Computed values

[r2SCAN] Mo6Nb5Ti(0 0 1) surface (Immm), t_film = 13.5 Å: calculated band gap = 0.00 eV
[HSEsol+SOC] Ag8SbP2 (C2/m): calculated band gap = 0.00 eV
[HISS] Cr2MnAg2S6(0 1 0) surface (C2/m), t_film = 10.2 Å: calculated band gap = 1.24 eV
[HSE06] Bi2MgGa (P4/mmm): calculated band gap = 0.00 eV
[PBEsol] Co6V7, slab cut parallel to the (10-11) plane, about 8 Å thick, with nickel in place of the outermost cobalt: calculated band gap = 0.00 eV
[r2SCAN] RhPdLa2 (Pm): calculated band gap = 0.00 eV
[HSE06] W5Nb3Ta (Imm2): calculated band gap = 0.00 eV
[HISS] CdMg2S2Se(0 1 0) surface (Cmc21), t_film = 10.7 Å: calculated band gap = 3.81 eV
[MS-PBEl] NbTiSi4 (C2/m): calculated band gap = 0.00 eV
[PBEsol+D3(BJ)] MgK2H4(0 0 1) surface (I4/mmm), t_film = 6.7 Å (remark: doubtful): calculated band gap = 3.75 eV
[r2SCAN+SOC] MoNbTi2C4(11-20) surface (R-3m), t_film = 7.7 Å: calculated band gap = 0.00 eV
[HSE06] Ti7Mn2 (C2/m), (110) surface, 11.5 Å film: calculated band gap = 0.00 eV
[PBEsol] Ta2MgSe2S2 (Pnnm): calculated band gap = 0.28 eV
[HSE06] ZnHg3Se4(1 0 0) surface (I-42m), t_film = 9.0 Å: calculated band gap = 1.55 eV
[r2SCAN] wurtzite BP (P63mc), (10-10) surface, 16.5 Å film: calculated band gap = 0.63 eV [experiment: bulk BP (F-43m): band gap 2.02 eV]
[r2SCAN+D3(BJ)] InGeTe (R-3m), freestanding sheet, 2L (remark: doubtful: the gap is so narrow that the bands may be crossed or inverted): calculated band gap = 0.07 eV
[BEEF-vdW] Be4B (tetraberyllium boride) (P4/nmm), (1 0 0) face, t_film = 5.0 Å: calculated band gap = 0.00 eV
[r2SCAN+SOC] MoWGe4 (Cmmm): calculated band gap = 0.00 eV
[PBEsol] NiRh3(1 0 0) surface (I4/mmm), t_film = 5.6 Å: calculated band gap = 0.00 eV
[HSE06] SnPb3S2Se2(1 1 0) surface (P4/mmm), t_film = 8.9 Å: calculated band gap = 1.07 eV
[TPSS] AgAuS4 (P2/c): calculated band gap = 0.63 eV
[r2SCAN] AgFeZr4 (P4/mcc): calculated band gap = 0.00 eV
[HSE06] Al4Ni2ScCa(0 1 0) surface (Amm2), t_film = 10.0 Å: calculated band gap = 0.00 eV
[LAK] BeCs2O2(0 1 0) surface (C2/m), t_film = 11.7 Å: calculated band gap = 2.16 eV